Q: What does scalar-relativistic CCSD(T) give for the isolated neutral Ir–Bi diatomic system (lowest state found, E(AB) − E(A) − E(B)) (remark: not checked against measurements; lacks spin-orbit coupling, which matters here)?
A: The interaction energy ΔE_int at 1.2 Å is 162.4 eV, the interaction energy ΔE_int at 1.3 Å is 105.7 eV, the interaction energy ΔE_int at 1.4 Å is 68.48 eV, the interaction energy ΔE_int at 1.5 Å is 43.01 eV, the interaction energy ΔE_int at 1.6 Å is 26.07 eV and the interaction energy ΔE_int at 1.8 Å is 7.752 eV.

Task: estimate the scalar-relativistic ωB97M-V result for the isolated neutral Ge–Ba diatomic system (lowest state found, E(AB) − E(A) − E(B)) (remark: not checked against measurements).
Answer: interaction energy ΔE_int at 0.3 Å 10435.9 eV, interaction energy ΔE_int at 0.35 Å 7077.8 eV, interaction energy ΔE_int at 0.4 Å 4917.6 eV, interaction energy ΔE_int at 0.45 Å 3455.0 eV, interaction energy ΔE_int at 0.5 Å 2508.6 eV and interaction energy ΔE_int at 0.6 Å 1420.5 eV

Q: What does scalar-relativistic MP2 give for the isolated neutral H–Te diatomic system (lowest state found, E(AB) − E(A) − E(B)) (remark: not checked against measurements)?
A: The interaction energy ΔE_int at 0.25 Å is 687.7 eV, the interaction energy ΔE_int at 0.3 Å is 463.5 eV, the interaction energy ΔE_int at 0.35 Å is 320.4 eV, the interaction energy ΔE_int at 0.4 Å is 227.3 eV, the interaction energy ΔE_int at 0.45 Å is 165.7 eV and the interaction energy ΔE_int at 0.5 Å is 123.7 eV.

Q: What does scalar-relativistic MP2 give for the isolated neutral H–Sc diatomic system (lowest state found, E(AB) − E(A) − E(B)) (remark: not checked against measurements)?
A: The interaction energy ΔE_int at 0.25 Å is 362.8 eV, the interaction energy ΔE_int at 0.3 Å is 252.6 eV, the interaction energy ΔE_int at 0.35 Å is 179.3 eV, the interaction energy ΔE_int at 0.4 Å is 129.0 eV, the interaction energy ΔE_int at 0.45 Å is 94.15 eV and the interaction energy ΔE_int at 0.5 Å is 69.61 eV.

Q: What does scalar-relativistic PBE0 give for the isolated neutral Cd–Te diatomic system (lowest state found, E(AB) − E(A) − E(B)) (remark: not checked against measurements)?
A: The interaction energy ΔE_int at 2.4 Å is -0.610 eV and the interaction energy ΔE_int at 2.6 Å is -0.712 eV.

Q: What does scalar-relativistic CCSD(T) give for the isolated neutral Sn–Te diatomic system (lowest state found, E(AB) − E(A) − E(B)) (remark: not checked against measurements)?
A: The interaction energy ΔE_int at 1.5 Å is 34.80 eV, the interaction energy ΔE_int at 1.6 Å is 22.28 eV, the interaction energy ΔE_int at 1.8 Å is 7.574 eV, the interaction energy ΔE_int at 2 Å is 0.513 eV, the interaction energy ΔE_int at 2.2 Å is -2.652 eV and the interaction energy ΔE_int at 2.4 Å is -3.798 eV.

Q: What does scalar-relativistic ωB97M-V give for the isolated neutral Hg–Bi diatomic system (lowest state found, E(AB) − E(A) − E(B)) (remark: not checked against measurements)?
A: The interaction energy ΔE_int at 1 Å is 430.2 eV and the interaction energy ΔE_int at 1.1 Å is 276.9 eV.

Q: What does scalar-relativistic Hartree-Fock give for the isolated neutral Al–Ru diatomic system (lowest state found, E(AB) − E(A) − E(B)) (remark: not checked against measurements)?
A: The interaction energy ΔE_int at 1.8 Å is 2.682 eV and the interaction energy ΔE_int at 2 Å is 0.852 eV.

Q: What does scalar-relativistic ωB97M-V give for an isolated pair of neutral O and Nb atoms (lowest electronic state found, relative to the separate atoms) (remark: not checked against measurements)?
A: The interaction energy ΔE_int at 1 Å is 34.06 eV, the interaction energy ΔE_int at 1.1 Å is 16.35 eV, the interaction energy ΔE_int at 1.2 Å is 5.752 eV, the interaction energy ΔE_int at 1.3 Å is -0.665 eV and the interaction energy ΔE_int at 1.4 Å is -4.442 eV.

Q: What does scalar-relativistic Hartree-Fock give for the isolated neutral F–Os diatomic system (lowest state found, E(AB) − E(A) − E(B)) (remark: not checked against measurements; lacks spin-orbit coupling, which matters here)?
A: The interaction energy ΔE_int at 0.8 Å is 171.2 eV, the interaction energy ΔE_int at 0.9 Å is 101.1 eV, the interaction energy ΔE_int at 1 Å is 60.99 eV, the interaction energy ΔE_int at 1.1 Å is 36.58 eV, the interaction energy ΔE_int at 1.2 Å is 21.28 eV and the interaction energy ΔE_int at 1.3 Å is 11.48 eV.

Task: estimate the scalar-relativistic ωB97M-V result for the isolated neutral Si–Hg diatomic system (lowest state found, E(AB) − E(A) − E(B)) (remark: not checked against measurements).
Answer: interaction energy ΔE_int at 2 Å 0.943 eV, interaction energy ΔE_int at 2.2 Å -0.119 eV and interaction energy ΔE_int at 2.4 Å -0.473 eV

Q: What does scalar-relativistic r2SCAN give for the isolated neutral H–Si diatomic system (lowest state found, E(AB) − E(A) − E(B)) (remark: not checked against measurements)?
A: The interaction energy ΔE_int at 1.2 Å is -1.790 eV.

Q: What does scalar-relativistic Hartree-Fock give for the isolated neutral Kr–Bi diatomic system (lowest state found, E(AB) − E(A) − E(B)) (remark: not checked against measurements)?
A: The interaction energy ΔE_int at 0.35 Å is 10213.9 eV, the interaction energy ΔE_int at 0.4 Å is 7065.1 eV, the interaction energy ΔE_int at 0.45 Å is 4976.3 eV, the interaction energy ΔE_int at 0.5 Å is 3556.3 eV, the interaction energy ΔE_int at 0.6 Å is 1949.7 eV and the interaction energy ΔE_int at 0.7 Å is 1154.6 eV.

Task: estimate the scalar-relativistic Hartree-Fock result for the isolated neutral V–Bi diatomic system (lowest state found, E(AB) − E(A) − E(B)) (remark: not checked against measurements).
Answer: interaction energy ΔE_int at 0.3 Å 10623.7 eV, interaction energy ΔE_int at 0.35 Å 7080.8 eV, interaction energy ΔE_int at 0.4 Å 4844.1 eV, interaction energy ΔE_int at 0.45 Å 3435.1 eV, interaction energy ΔE_int at 0.5 Å 2508.1 eV and interaction energy ΔE_int at 0.6 Å 1391.0 eV

Q: What does scalar-relativistic Hartree-Fock give for the isolated neutral B–Si diatomic system (lowest state found, E(AB) − E(A) − E(B)) (remark: not checked against measurements)?
A: The interaction energy ΔE_int at 0.7 Å is 80.67 eV, the interaction energy ΔE_int at 0.8 Å is 53.46 eV, the interaction energy ΔE_int at 0.9 Å is 36.51 eV, the interaction energy ΔE_int at 1 Å is 24.93 eV, the interaction energy ΔE_int at 1.1 Å is 16.63 eV and the interaction energy ΔE_int at 1.2 Å is 10.72 eV.

Task: estimate the scalar-relativistic r2SCAN result for the isolated neutral Re–Hg diatomic system (lowest state found, E(AB) − E(A) − E(B)) (remark: not checked against measurements; lacks spin-orbit coupling, which matters here).
Answer: interaction energy ΔE_int at 2 Å 5.194 eV, interaction energy ΔE_int at 2.2 Å 2.000 eV, interaction energy ΔE_int at 2.4 Å 0.617 eV, interaction energy ΔE_int at 2.6 Å 0.063 eV and interaction energy ΔE_int at 2.8 Å -0.133 eV

Q: What does scalar-relativistic LDA give for the isolated neutral Ga–Ge diatomic system (lowest state found, E(AB) − E(A) − E(B)) (remark: not checked against measurements)?
A: The interaction energy ΔE_int at 2 Å is -1.873 eV and the interaction energy ΔE_int at 2.2 Å is -2.757 eV.

Q: What does scalar-relativistic Hartree-Fock give for a neutral Rb atom interacting with a second neutral Rb atom in vacuum (lowest state found, E(AB) − E(A) − E(B)) (remark: not checked against measurements)?
A: The interaction energy ΔE_int at 1.3 Å is 76.47 eV, the interaction energy ΔE_int at 1.4 Å is 56.20 eV, the interaction energy ΔE_int at 1.5 Å is 41.35 eV, the interaction energy ΔE_int at 1.6 Å is 30.66 eV, the interaction energy ΔE_int at 1.8 Å is 17.07 eV and the interaction energy ΔE_int at 2 Å is 9.645 eV.

Q: What does scalar-relativistic LDA give for the isolated neutral F–Re diatomic system (lowest state found, E(AB) − E(A) − E(B)) (remark: not checked against measurements; lacks spin-orbit coupling, which matters here)?
A: The interaction energy ΔE_int at 1.4 Å is 0.751 eV, the interaction energy ΔE_int at 1.5 Å is -2.572 eV and the interaction energy ΔE_int at 1.6 Å is -4.502 eV.

Task: estimate the scalar-relativistic ωB97M-V result for the isolated neutral Sc–Nb diatomic system (lowest state found, E(AB) − E(A) − E(B)) (remark: not checked against measurements).
Answer: interaction energy ΔE_int at 0.25 Å 9068.7 eV, interaction energy ΔE_int at 0.3 Å 6009.0 eV, interaction energy ΔE_int at 0.35 Å 4119.4 eV, interaction energy ΔE_int at 0.4 Å 2841.9 eV, interaction energy ΔE_int at 0.45 Å 2032.9 eV and interaction energy ΔE_int at 0.5 Å 1498.4 eV

Q: What does scalar-relativistic r2SCAN give for an isolated pair of neutral Zn and Y atoms (lowest electronic state found, relative to the separate atoms) (remark: not checked against measurements)?
A: The interaction energy ΔE_int at 0.6 Å is 1041.2 eV, the interaction energy ΔE_int at 0.7 Å is 569.5 eV, the interaction energy ΔE_int at 0.8 Å is 329.0 eV, the interaction energy ΔE_int at 0.9 Å is 201.0 eV, the interaction energy ΔE_int at 1 Å is 127.9 eV and the interaction energy ΔE_int at 1.1 Å is 83.34 eV.

Task: estimate the scalar-relativistic LDA result for the isolated neutral O–Fe diatomic system (lowest state found, E(AB) − E(A) − E(B)) (remark: not checked against measurements).
Answer: interaction energy ΔE_int at 0.4 Å 842.1 eV, interaction energy ΔE_int at 0.45 Å 593.5 eV, interaction energy ΔE_int at 0.5 Å 414.6 eV, interaction energy ΔE_int at 0.6 Å 207.8 eV, interaction energy ΔE_int at 0.7 Å 108.6 eV and interaction energy ΔE_int at 0.8 Å 58.60 eV

Q: What does scalar-relativistic Hartree-Fock give for the isolated neutral Na–Fe diatomic system (lowest state found, E(AB) − E(A) − E(B)) (remark: not checked against measurements)?
A: The interaction energy ΔE_int at 0.15 Å is 9833.0 eV, the interaction energy ΔE_int at 0.2 Å is 5591.7 eV, the interaction energy ΔE_int at 0.25 Å is 3514.3 eV, the interaction energy ΔE_int at 0.3 Å is 2382.9 eV, the interaction energy ΔE_int at 0.35 Å is 1625.6 eV and the interaction energy ΔE_int at 0.4 Å is 1118.1 eV.

Task: estimate the scalar-relativistic LDA result for the isolated neutral Si–Ti diatomic system (lowest state found, E(AB) − E(A) − E(B)) (remark: not checked against measurements).
Answer: interaction energy ΔE_int at 0.15 Å 10686.1 eV, interaction energy ΔE_int at 0.2 Å 6109.7 eV, interaction energy ΔE_int at 0.25 Å 3867.1 eV, interaction energy ΔE_int at 0.3 Å 2650.5 eV, interaction energy ΔE_int at 0.35 Å 1817.9 eV and interaction energy ΔE_int at 0.4 Å 1271.6 eV